First-principles data

fluorinated (-111)-oriented surface of monoclinic-phase HfO2 with fluorine at 18.3 atoms per square nanometre, recoil ejection of F from the surface, 1.31 nm² slab at 0 K, F launched along the outward normal from 0.78 Å below the top atom, 2 bonds to substrate Hf by r2SCAN molecular dynamics (remark: not checked against measurements) -> minimum recoil energy for ejection 8.26 eV, threshold recoil energy normalized to the frozen-atom removal energy 1.14